Simulation summary

With r²SCAN+rVV10, we obtain for C10H8CdN2O2S2 (space group P21/c) a formation energy relative to the convex hull of 353 meV/atom, a cohesion energy of 4.81 eV atom⁻¹ and a density of 2.17 g/cc.
Calculations on Na2DyIO6 (space group P2_1/c) with r2SCAN yield a nearest-neighbour bond length d(I–O) of 1.87 Å, a nearest-neighbour bond length d(Dy–O) of 2.22 Å and a nearest-neighbour bond length d(Na–O) of 2.38 Å.
Calculations on BaCr(BO3)2 (space group P-1) with r²SCAN+U yield a bulk modulus B of 104 GPa.
With r2SCAN, we obtain for Ag2TiI6O18 (space group R-3) an elastic modulus c11 of 71.2 GPa, an elastic modulus c12 of 37.1 GPa, an elastic modulus c13 of 16.9 GPa, an elastic modulus c33 of 50.9 GPa, an elastic modulus c44 of 25.0 GPa and an elastic modulus c14 of 9.5 GPa.
Calculations on Gd3Co2Ge4 (space group C2/m) with r2SCAN yield a mean net atomic charge of Gd from Bader analysis of 1.47 e, a mean net atomic charge of Co from Bader analysis of -0.34 e and a mean net atomic charge of Ge from Bader analysis of -0.93 e.
With r2SCAN, we obtain for Y3Mg3RhIr2 (space group P-62m) a DOS at EF with SOC of 0.51 per eV per atom and a cohesive energy with SOC of 4.61 eV atom⁻¹.
With r²SCAN+rVV10, we obtain for NaBiMgCl6 (space group P-31c) an E(VB) − E(VB−1) of 0.00 eV.
Calculations on Ba8Ag2Zn (space group C2/m) with r2SCAN yield a modulus of elasticity in shear of 6.4 GPa, a tensile modulus of 16.3 GPa, a Poisson's ratio (μ) of 0.28, a density of 4.56 g/cc, a bulk modulus (K) of 12.0 GPa and a universal elastic anisotropy index of 0.61.